PBEsol ΔSCF on HSE06 geometries predicts that a Hf atom (bonded to 7 O at 2.04 to 2.29 Å; bonded to the added O; 3.1 Å into the amorphous HfO2 from the interface) at interstitial O (charge -2; 1.1 Å into the amorphous HfO2 from the interface) in a stack of a-HfO$_{2}$-coated a-SiO$_{2}$ (remark: atoms' shifts narrowly missed their lab check; one small model of the interface; the frozen core made Hf's shifts 21% too large in test molecules) has a Hf 4f core-level shift relative to the same atom in the defect-free structure of -0.83 eV, an initial-state Hf 4f binding energy shift relative to the same atom in the defect-free structure of -0.89 eV and a final-state component of the Hf 4f CLS vs. the same atom in the defect-free cell of 0.06 eV.